formula & space group & method & result \\
\hline
Li2 P2 Th1 & #164 & DFT (r2SCAN) & thorium 6d occupation number per atom 2.5; thorium 5f occupation number per atom 0.6; VBM-referenced center of mass of the occupied Th 5f partial DOS -0.84 eV; phosphorus 3p occupation number per atom 4.2; VBM-referenced center of mass of the occupied P 3p partial DOS -1.34 eV \\
C$_{9}$H$_{14}$N$_{2}$O$_{7}$ & #4 & r2SCAN+rVV10 & nitrogen 2p occupation number per atom 3.7; VBM-referenced center of mass of the occupied N 2p partial DOS -4.65 eV \\
F6 In1 Mo1 Zn1 & #149 & r2SCAN+U & molybdenum 4d occupation number per atom 3.8; VBM-referenced center of mass of the occupied Mo 4d partial DOS -2.78 eV; fluorine 2p occupation number per atom 5.7; VBM-referenced center of mass of the occupied F 2p partial DOS -4.80 eV \\
Bi1 In1 Sn4 & #12 & DFT (r2SCAN) & tin 5p occupation number per atom 2.3; occupied Sn 5p band center relative to the Fermi level -3.10 eV; bismuth 6s occupation number per atom 1.9; occupied Bi 6s band center relative to the Fermi level -10.79 eV; bismuth 6p occupation number per atom 3.0; occupied Bi 6p band center relative to the Fermi level -2.70 eV \\
SrCd$_{2}$Br$_{6}$·8H$_{2}$O & #18 & r2SCAN+rVV10 & cadmium 4d occupation number per atom 10; VBM-referenced center of mass of the occupied Cd 4d partial DOS -6.91 eV; oxygen 2p occupation number per atom 5.0; VBM-referenced center of mass of the occupied O 2p partial DOS -4.41 eV; hydrogen 1s occupation number per atom 0.4; VBM-referenced center of mass of the occupied H 1s partial DOS -7.30 eV \\
Cl6 Fe1 Mn1 Rb2 & #71 & r2SCAN+U+rVV10 & chlorine 3p occupation number per atom 5.7; VBM-referenced center of mass of the occupied Cl 3p partial DOS -2.47 eV \\
Ge2 Ir1 Ni1 & #26 & DFT (r2SCAN) & germanium 4p occupation number per atom 2.8; occupied Ge 4p band center relative to the Fermi level -4.18 eV \\
Mo1 Rh5 Zr6 & #65 & DFT (r2SCAN) & zirconium 4d occupation number per atom 2.9; occupied Zr 4d band center relative to the Fermi level -2.87 eV; molybdenum 4d occupation number per atom 5.6; occupied Mo 4d band center relative to the Fermi level -1.85 eV; rhodium 4d occupation number per atom 8.3; occupied Rh 4d band center relative to the Fermi level -3.27 eV \\
Na2 Se4 Si1 & #12 & r2SCAN+rVV10 & silicon 3p occupation number per atom 2.3; selenium 4p occupation number per atom 4.6; VBM-referenced center of mass of the occupied Se 4p partial DOS -2.37 eV \\
Cl6 Cu2 K2 Li1 & #12 & r2SCAN+U+rVV10 & potassium 3p occupation number per atom 6.0; occupied K 3p band center relative to the Fermi level -12.61 eV; copper 3d occupation number per atom 9.6; occupied Cu 3d band center relative to the Fermi level -2.85 eV; chlorine 3p occupation number per atom 5.7; occupied Cl 3p band center relative to the Fermi level -2.68 eV \\
VMnSi4 & C2/m & DFT (r2SCAN) & vanadium 3d occupation number per atom 4.3; occupied V 3d band center relative to the Fermi level -1.93 eV; manganese 3d occupation number per atom 6.2; occupied Mn 3d band center relative to the Fermi level -2.04 eV; silicon 3p occupation number per atom 2.8; occupied Si 3p band center relative to the Fermi level -4.91 eV \\
C$_{4}$H$_{4}$BrCuO$_{4}$PS & #14 & r2SCAN+rVV10 & bromine 4p occupation number per atom 5.0; VBM-referenced center of mass of the occupied Br 4p partial DOS -2.57 eV \\
C$_{13}$H$_{11}$BrO$_{5}$ & #2 & r2SCAN+rVV10 & carbon 2p occupation number per atom 2.6; VBM-referenced center of mass of the occupied C 2p partial DOS -5.34 eV; hydrogen 1s occupation number per atom 0.7; VBM-referenced center of mass of the occupied H 1s partial DOS -5.61 eV; oxygen 2p occupation number per atom 4.3; VBM-referenced center of mass of the occupied O 2p partial DOS -4.31 eV \\
H2 Li1 Mn1 O8 P2 & #18 & r2SCAN+U & oxygen 2p occupation number per atom 5.0; VBM-referenced center of mass of the occupied O 2p partial DOS -3.84 eV \\
Cu3TaSe2S2 & Cmm2 & DFT (r2SCAN) & copper 3d occupation number per atom 9.7; VBM-referenced center of mass of the occupied Cu 3d partial DOS -2.15 eV; tantalum 5d occupation number per atom 4.0; selenium 4p occupation number per atom 4.6; VBM-referenced center of mass of the occupied Se 4p partial DOS -3.19 eV; sulfur 3p occupation number per atom 4.6 \\
Hf1 K4 Pu3 Te8 & #166 & r2SCAN+rVV10 & potassium 3p occupation number per atom 6.0; occupied K 3p band center relative to the Fermi level -15.08 eV; plutonium 6d occupation number per atom 2.0; plutonium 5f occupation number per atom 5.5; occupied Pu 5f band center relative to the Fermi level -1.00 eV; hafnium 5d occupation number per atom 2.6 \\
C$_{15}$H$_{21}$NO$_{3}$ & #4 & r2SCAN+rVV10 & carbon 2p occupation number per atom 2.8; VBM-referenced center of mass of the occupied C 2p partial DOS -5.42 eV; hydrogen 1s occupation number per atom 0.7; VBM-referenced center of mass of the occupied H 1s partial DOS -5.54 eV; oxygen 2p occupation number per atom 4.3; VBM-referenced center of mass of the occupied O 2p partial DOS -4.60 eV \\
Al1 K5 O22 W6 & #5 & DFT (r2SCAN) & potassium 3p occupation number per atom 6.0; VBM-referenced center of mass of the occupied K 3p partial DOS -10.93 eV; aluminum 3p occupation number per atom 0.6; VBM-referenced center of mass of the occupied Al 3p partial DOS -3.44 eV; tungsten 5d occupation number per atom 3.1; VBM-referenced center of mass of the occupied W 5d partial DOS -3.70 eV \\
Ag1 Ce1 Cs2 I6 & #225 & r2SCAN+U & cesium 5p occupation number per atom 6.0; VBM-referenced center of mass of the occupied Cs 5p partial DOS -8.08 eV; silver 4d occupation number per atom 10; VBM-referenced center of mass of the occupied Ag 4d partial DOS -2.81 eV; cerium 5d occupation number per atom 1.8; cerium 4f occupation number per atom 1.2 \\
LaFeRhSi2 & I-4m2 & DFT (r2SCAN) & rhodium 4d occupation number per atom 8.4; occupied Rh 4d band center relative to the Fermi level -3.30 eV; silicon 3p occupation number per atom 2.9; occupied Si 3p band center relative to the Fermi level -3.37 eV \\
C$_{6}$H$_{4}$CuN$_{6}$O$_{2}$ & #11 & r2SCAN+rVV10 & nitrogen 2p occupation number per atom 3.3; VBM-referenced center of mass of the occupied N 2p partial DOS -4.75 eV; hydrogen 1s occupation number per atom 0.6; VBM-referenced center of mass of the occupied H 1s partial DOS -6.46 eV \\
In2 Pd1 Pt2 & #15 & DFT (r2SCAN) & palladium 4d occupation number per atom 9.4; occupied Pd 4d band center relative to the Fermi level -2.89 eV; platinum 5d occupation number per atom 9.1; occupied Pt 5d band center relative to the Fermi level -3.10 eV; indium 5s occupation number per atom 1.0; occupied In 5s band center relative to the Fermi level -6.61 eV \\
Cd1 Hg1 Se4 Sn1 & #82 & r2SCAN+rVV10 & mercury 5d occupation number per atom 10; VBM-referenced center of mass of the occupied Hg 5d partial DOS -6.34 eV; cadmium 4d occupation number per atom 10; VBM-referenced center of mass of the occupied Cd 4d partial DOS -8.00 eV; tin 5s occupation number per atom 1.3; VBM-referenced center of mass of the occupied Sn 5s partial DOS -7.97 eV \\
Al2 Au1 Ca1 Zn1 & #107 & DFT (r2SCAN) & gold 5d occupation number per atom 9.7; occupied Au 5d band center relative to the Fermi level -5.47 eV; zinc 3d occupation number per atom 9.9; occupied Zn 3d band center relative to the Fermi level -7.54 eV; aluminum 3p occupation number per atom 2.7; occupied Al 3p band center relative to the Fermi level -3.20 eV \\
KSn3As3 & Pnma & r2SCAN+rVV10 & potassium 3p occupation number per atom 6.0; VBM-referenced center of mass of the occupied K 3p partial DOS -14.90 eV; tin 5s occupation number per atom 1.5; VBM-referenced center of mass of the occupied Sn 5s partial DOS -7.25 eV; tin 5p occupation number per atom 2.3; arsenic 4s occupation number per atom 1.7 \\
Au2 La4 N1 & #64 & DFT (r2SCAN) & lanthanum 5d occupation number per atom 2.0; occupied La 5d band center relative to the Fermi level -1.88 eV; lanthanum 4f occupation number per atom 0.2; occupied La 4f band center relative to the Fermi level -2.19 eV; gold 5d occupation number per atom 9.5; occupied Au 5d band center relative to the Fermi level -4.93 eV \\
Cr3 Ir2 Rh3 & #71 & DFT (r2SCAN) & chromium 3d occupation number per atom 4.9; occupied Cr 3d band center relative to the Fermi level -2.10 eV; rhodium 4d occupation number per atom 8.2; occupied Rh 4d band center relative to the Fermi level -2.96 eV; iridium 5d occupation number per atom 7.9; occupied Ir 5d band center relative to the Fermi level -3.60 eV \\
N1 Ni1 O5 P1 & #31 & r2SCAN+U+rVV10 & oxygen 2p occupation number per atom 4.7; VBM-referenced center of mass of the occupied O 2p partial DOS -3.72 eV \\
La2 Pd6 Si1 & #166 & DFT (r2SCAN) & lanthanum 5d occupation number per atom 2.0; occupied La 5d band center relative to the Fermi level -3.24 eV; lanthanum 4f occupation number per atom 0.2; occupied La 4f band center relative to the Fermi level -2.85 eV; palladium 4d occupation number per atom 9.3; occupied Pd 4d band center relative to the Fermi level -3.45 eV \\
TlBaNpS4 & I4mm & r2SCAN+rVV10 & thallium 6s occupation number per atom 1.9; VBM-referenced center of mass of the occupied Tl 6s partial DOS -4.20 eV; thallium 6p occupation number per atom 0.8; barium 5p occupation number per atom 6.0; VBM-referenced center of mass of the occupied Ba 5p partial DOS -12.78 eV; neptunium 6d occupation number per atom 2.7 \\
Ba1 Cu1 F5 & #74 & DFT (r2SCAN) & barium 5p occupation number per atom 5.9; VBM-referenced center of mass of the occupied Ba 5p partial DOS -9.14 eV; copper 3d occupation number per atom 8.7; VBM-referenced center of mass of the occupied Cu 3d partial DOS -3.37 eV; fluorine 2p occupation number per atom 5.7; VBM-referenced center of mass of the occupied F 2p partial DOS -1.96 eV \\
Cu1 Pd4 Sb1 & #65 & DFT (r2SCAN) & antimony 5p occupation number per atom 3.2; occupied Sb 5p band center relative to the Fermi level -5.01 eV \\